trigonal AuInSn2 (space group P-3m1) | DFT-PBE | density of states within about 0.2 eV of the Fermi level: 0.373 states/eV per atom | mean Fermi velocity: 9.278 10⁵ m/s
monoclinic Cd2SSe (space group Cm), Cm atomic arrangement with 56% mixed pairs | DFT-PBE | energy relative to the Cm order with 44% unlike pairs: -1.601 meV/atom
orthorhombic WMo2Si6 (space group C222), (010) in-plane biaxial strain of -1% | PET-OMat-S (machine-learned potential) | volume: 13.4 Å³/atom
GeSi3C4 (space group P3m1), -1.5% uniaxial strain along [0001] | PET-OMat-S+D3(BJ) (machine-learned potential) | volume: 10.5 Å³/atom
In2AsSb (space group Cc) | DFT-PBE | volume: 33.0 Å³/atom
tetragonal LiInO2 (space group I41/amd), (100) in-plane biaxial strain of +2.4% | PET-OMat-S (machine-learned potential) | energy relative to the unstrained cell: 4.920 meV/atom | mean in-plane stress, positive in tension: 2.798 GPa
Na3V6N11 (space group P4bm) | DFT-PBEsol | mean electron mass: 1.41 m_e
rhombohedral PbSi4C5 (space group R3m) | GFN1-xTB (tight binding) | mean electron mass: 0.42 m_e